At the PBEsol on HSE06 geometries level, an O vacancy with added N (charge -1; 5.3 Å into the amorphous Al2O3 from the interface; nearest its centre are N at 0.0 Å, Al at 1.8 Å and Al at 1.8 Å) in a stack of a-Al₂O₃-coated a-InGaZn₄O₇ (remark: atoms' shifts narrowly missed their lab check; one small model of the interface) shows an initial-state Al 2p core-electron binding energy shift (ΔCEBE) induced by the defect on one atom lying 1.8 Å from its centre, the lower in value of 2 classes at that radius of -1.10 eV, a defect-induced ΔEB(Al 2p) (initial state, one atom 1.8 Å from the defect center, higher of 2 distinct values there) of -0.88 eV, an initial-state Al 2p binding energy shift due to the defect, for a single atom 1.9 Å from the defect centre of -0.88 eV, an initial-state Al 2p binding energy shift due to the defect, for a single atom 2.1 Å from the defect centre of -0.40 eV, an initial-state O 1s binding energy shift due to the defect, for a single atom 2.5 Å from the defect centre of -1.05 eV and an initial-state O 1s binding energy shift due to the defect, for a single atom 2.6 Å from the defect centre of -0.80 eV.
At the PBEsol on r2SCAN geometries level, interstitial F (2.0 Å into the amorphous Al2O3 from the electrode's outer plane; nearest its centre are F at 0.0 Å, Al at 1.7 Å and Ta at 2.2 Å) in a stack of a-Al₂O₃ between two TaN(001) contacts (4.8 extra O/nm²) (remark: atoms' shifts narrowly missed their lab check; one small model of the interface; the stack has a lower, rebuilt form) shows an initial-state Al 2p binding energy shift due to the defect, for a single atom 1.7 Å from the defect centre of 0.24 eV, an initial-state Ta 4f binding energy shift due to the defect, for a single atom 2.2 Å from the defect centre of 0.27 eV, an initial-state O 1s binding energy shift due to the defect, for a single atom 2.4 Å from the defect centre of 0.20 eV, an initial-state O 1s binding energy shift due to the defect, for a single atom 2.5 Å from the defect centre of -0.18 eV, an initial-state N 1s binding energy shift due to the defect, for a single atom 2.6 Å from the defect centre of -0.09 eV and an initial-state O 1s binding energy shift due to the defect, for a single atom 2.6 Å from the defect centre of 0.22 eV.